Computed values

formula, case, method, remark, oxygen-17 quadrupolar coupling C_Q [MHz], EFG asymmetry parameter η
amorphous indium gallium zinc oxide with an atomic ratio of In:Ga:Zn = 1:1:2, "O atom (bonded to 1 Ga and 3 Zn; 3.06 Å from the defect) (the higher in coupling of 2 such) at interstitial H (charge -1; as H on metal; nearest metals Zn at 1.6 Å, In at 1.9 Å, Ga at 2.5 Å, Ga at 3.0 Å and Ga at 3.4 Å)", r2SCAN meta-GGA, such values missed their lab check; a learned potential made the glass; usually not the lowest form at this charge; includes a lasting rearrangement of the glass, -1.36, 0.79
amorphous In-Ga-O with In:Ga = 1:2, "O atom (bonded to 2 In and 1 Ga; 3.06 Å from the defect) at interstitial H (charge -1; as a hydroxyl; nearest metals Ga at 2.5 Å, Ga at 2.6 Å, In at 2.6 Å, Ga at 2.8 Å and In at 2.8 Å)", r2SCAN meta-GGA, "such values missed their lab check; a learned potential made the glass; metals trap two of the electrons, and in HSE06 such forms are almost never as stable as charge +1; includes a lasting rearrangement of the glass", 6.21, 0.50